Computed values

With r2SCAN meta-GGA, we obtain for HfSi2O6 (C2/c, No. 15) a theoretical density of 4.82 g/cc, a formation energy with respect to competing phases of 50 meV atom⁻¹ and an E_coh of 6.90 eV per atom.

With vdW-DF-cx, we obtain for As3Te2S (P-3m1) a theoretical density of 5.87 g/cc, a formation energy with respect to competing phases of 13 meV atom⁻¹ and a N(EF) of 0.03 per eV per atom.

When Ba (Im-3m) is measured, the density is 3.6 g/cm³ (bcc) and the cohesive energy is 1.86 eV per atom (sublimation energy). Calculations on Ba (Im-3m) with r²SCAN+rVV10 yield a theoretical density of 3.63 g/cc, a formation energy with respect to competing phases of 17 meV atom⁻¹, an E_coh of 2.23 eV per atom and a N(EF) of 1.14 per eV per atom.

Measurements on MgO (Fm-3m) find a cohesive energy of 1013 kJ/mol, or 5.25 eV per atom (sum over several changes of state). Measurements on MgO (periclase, cubic, Fm-3m) find a density of 3.6 g/cm³. With r2SCAN meta-GGA, we obtain for B3 MgO a theoretical density of 2.82 g/cc, a formation energy with respect to competing phases of 151 meV atom⁻¹ and an E_coh of 5.10 eV per atom.